zircon-type HfSiO₄(110) surface, 4.7 Å thin film; DFT (PBE); mean nearest-neighbour (NN) spacing: 1.736 Å; slab thickness between the outermost nuclei: 4.261 Å; smallest interatomic separation: 1.647 Å
FeB-type TiB(010) surface, 4.6 Å thin film; DFT (PBE); work function φ: 3.79 eV
Ta₂Si₃C₅ in Cm, no. 8; DFT (PBE) (remark: doubtful); electronic density of states near the Fermi level (within about 0.4 eV): 0.222 states/eV per atom
NaAlGe in P4/nmm, (100) surface, 10.5 Å film; MACE-MPA-0 (machine-learned potential); surface energy per unit area: 0.63 J/m²